First-principles data

At the PBEsol+DMFT level, MgZrPdIn (No. 216) shows a long-time d-shell moment in the paramagnet (maximum over sites) of 0.012 Bohr magnetons, a max. d-shell μ_inst of 0.717 Bohr magnetons and a mass enhancement m*/m of 1.007.
According to PBEsol+DMFT, MgHf2Ni9 (No. 123) ((001) biaxial strain, ε = +0.8%) has a long-time d-shell moment in the paramagnet (maximum over sites) of 0.292 Bohr magnetons, a max. d-shell μ_inst of 1.012 Bohr magnetons and a mass enhancement m*/m of 1.654.
At the PBEsol+DMFT level, Pt7Co4 (P-1) shows a long-time d-shell moment in the paramagnet (maximum over sites) of 1.645 Bohr magnetons, a max. d-shell μ_inst of 1.927 Bohr magnetons and a mass enhancement m*/m of 3.654.
At the PBEsol+DMFT level, Pb2NbIrO6 (No. 225) (lattice parameters set to Ba2NbIrO6 values) shows a long-time d-shell moment in the paramagnet (maximum over sites) of 0.068 Bohr magnetons and a max. d-shell μ_inst of 1.415 Bohr magnetons.
At the PBEsol+DMFT level, YMnCuSb2 (No. 119) (remark: not the ground state) shows a long-time d-shell moment in the paramagnet (maximum over sites) of 3.269 Bohr magnetons and a max. d-shell μ_inst of 3.453 Bohr magnetons.
According to PBEsol+DMFT, Co6Ni2AgAl6 (No. 69) has a long-time d-shell moment in the paramagnet (maximum over sites) of 0.541 Bohr magnetons, a max. d-shell μ_inst of 1.478 Bohr magnetons and a mass enhancement m*/m of 1.965.
According to PBEsol+DMFT, PtCoAl (No. 12) has a long-time d-shell moment in the paramagnet (maximum over sites) of 1.094 Bohr magnetons, a max. d-shell μ_inst of 1.652 Bohr magnetons and a mass enhancement m*/m of 2.636.
According to PBEsol+DMFT, Sc3Fe2Cu6Ni (No. 166) has a long-time d-shell moment in the paramagnet (maximum over sites) of 1.609 Bohr magnetons, a max. d-shell μ_inst of 2.250 Bohr magnetons and a mass enhancement m*/m of 2.491.
At the PBEsol+DMFT level, Co2SSe2 (No. 166) (lattice parameters set to Mn2SSe2 values) shows a long-time d-shell moment in the paramagnet (maximum over sites) of 0.199 Bohr magnetons, a max. d-shell μ_inst of 1.383 Bohr magnetons and a mass enhancement m*/m of 1.322.
According to PBEsol+DMFT, Co8NiIr (No. 156) has a long-time d-shell moment in the paramagnet (maximum over sites) of 0.822 Bohr magnetons, a max. d-shell μ_inst of 1.623 Bohr magnetons and a mass enhancement m*/m of 2.091.
At the PBEsol+DMFT level, Co3PtAl4 (No. 47) shows a long-time d-shell moment in the paramagnet (maximum over sites) of 0.229 Bohr magnetons, a max. d-shell μ_inst of 1.343 Bohr magnetons and a mass enhancement m*/m of 1.454.
According to PBEsol+DMFT, ZrVNi2Ge4 (P4mm) (on the lattice of ZrTiNi2Ge4) has a long-time d-shell moment in the paramagnet (maximum over sites) of 0.652 Bohr magnetons, a max. d-shell μ_inst of 2.036 Bohr magnetons and a mass enhancement m*/m of 1.414.